Computed values

We ran LDA on Co2Ga3Sn [#42] (remark: doubtful: it includes the strain energy of another functional's geometry) and found that its ΔE_mix vs. I4/mcm CoSn2 and I4/mcm CoGa2 is 49.11 meV/atom.